BiCa2LaO6 (space group Pc) by PBE → magnetic moment per atom 0.00 Bohr magnetons per atom
YMgTl (space group F-43m) by HSE06 with spin-orbit coupling → difference between the direct and fundamental band gaps (HSE06+SOC) 0.04 eV, Eg(HSE06) − Eg(HSE06+SOC) 0.17 eV
Cl5CsHg4 (space group Cm) by r²SCAN+rVV10 → static dielectric constant 9.8
H6LiMn2Re (space group Fm-3m) by r²SCAN+rVV10 → largest local moment 4.17 μ_B, μ_0M_s 0.00 T, E(lowest non-FM order) − E(FM) -193 meV per magnetic atom
Na2UF6 (space group P4/nmm) by r²SCAN+U → E_form -3.55 eV per atom
AgAs2NaS4 (space group P1) by r2SCAN → magnetic moment per atom 0.00 Bohr magnetons per atom
Ba2CaF6 (space group Immm) by HSE06 → theoretical band gap Eg 8.66 eV
AsIO6 (space group R-3) by r²SCAN+rVV10 → mean atomic volume 10.2 Å³ per atom
barium thioaluminate (space group I-4) by r²SCAN+rVV10 → mean atomic volume 25.9 Å³ per atom
antiperovskite manganese copper nitride (space group Pm-3m) by r2SCAN (remark: the magnetic order is undecided) → largest local moment 3.18 μ_B, μ_0M_s 2.04 T, absolute value of the spin polarization at EF 6 %, E(lowest non-FM order) − E(FM) 2 meV per magnetic atom [experiment: Mn3CuN (tetragonal, P4/mmm): ordered moment 1.12 μB (for Mn, Mn III site, approximate)]
CaLaV2O6 (space group Imm2), double counting: following, kelvin: 600 by PBEsol+DMFT at 600 K, paramagnetic → DMFT-calculated electronic gap of the paramagnet 0.0 eV, mass enhancement m*/m from DFT+DMFT 2.6, DMFT Sommerfeld coefficient Cel/T per formula unit 32.6 mJ/(mol K²), maximum single-axis long-lived local moment of the paramagnetic phase from DMFT 1.0 μ_B, largest instantaneous local magnetic moment along one axis from DMFT 1.77 μ_B
CrF4OW (space group P-1) by r²SCAN+U → E_form -2.53 eV per atom
caesium oxide (space group Fm-3m) by r2SCAN → E_form -1.04 eV per atom [experiment: Cs2O (R-3m): formation enthalpy -81 kcal/mol (298 K)]
La2MoO6 (space group P-3) by r2SCAN → crystal density 6.86 g cm⁻³, formation energy with respect to competing phases 97 meV atom⁻¹, crystal binding energy relative to isolated atoms 6.48 eV per atom
AgCdF4 (space group P21/c) by r2SCAN → E_form -1.87 eV per atom
CALYO (space group C2/m) by r²SCAN, harmonic → r2SCAN frequency of the lowest optical mode at Γ (negative values denote imaginary frequencies) 129 cm^-1, r2SCAN maximum zone-center phonon frequency without the nonanalytic correction 816 cm^-1, lowest phonon frequency at cell-doubling wave vectors from r2SCAN (negative values denote imaginary modes) 4 cm^-1, frequency of the leading phonon instability in r²SCAN (negative, 0 if no mode is unstable) 0 cm^-1, maximum phonon wavenumber at the r2SCAN level 874 cm^-1, mean phonon wavenumber at the r²SCAN level 369 cm^-1
Ba2SbAs (space group P212121) by r2SCAN → magnetic moment per atom 0.00 Bohr magnetons per atom
Cs3Mo2Cl9 (space group P63/mmc) by r²SCAN+U+rVV10 → E_form -1.82 eV per atom
BeNi3 (space group P4/mmm) by r2SCAN → mean atomic volume 9.6 Å³ per atom
TlOH·H2O (space group Cmc21) by optB86b-vdW → E_form -0.95 eV per atom
KRa2NpO6 (space group I4/m) by r2SCAN → E_form -2.82 eV per atom
HMnO3P (space group R-3) by r²SCAN+U → crystal density 3.10 g cm⁻³
BaDy2NiO5 (space group Pnma) by r²SCAN+U → crystal density 8.15 g cm⁻³, formation energy with respect to competing phases -4 meV atom⁻¹
I6MnMo (space group R3) by r²SCAN+U+rVV10 → magnetic moment per atom 0.88 Bohr magnetons per atom
AsInPd2 (space group P4/mmm) by r2SCAN → E_form -0.18 eV per atom
Co3SSe2 (space group Pmmn) by r2SCAN (remark: the magnetic order is undecided) → magnetic moment per atom 0.41 Bohr magnetons per atom
half-Heusler PtSbSc by PBE → mean atomic volume 21.8 Å³ per atom
Cs2F6MgMn (space group P63mc) by HSE06 → lowering of the HSE06 energy gap when all spins are set parallel 0.21 eV, HSE06 electronic gap with all magnetic moments aligned parallel 5.94 eV
TlMg2Br6 (space group P-1) by r²SCAN+rVV10 → mean atomic volume 28.7 Å³ per atom
AgZnSi3P5 (space group P1) by DD-r²SCANH with spin-orbit coupling → theoretical band gap Eg 1.70 eV
B2Mn2NiO6 (space group P21212) by r²SCAN+U → theoretical direct band gap 2.91 eV
Hg3Rb2Te4 (space group Ibam) by r²SCAN+rVV10 → mean atomic volume 36.5 Å³ per atom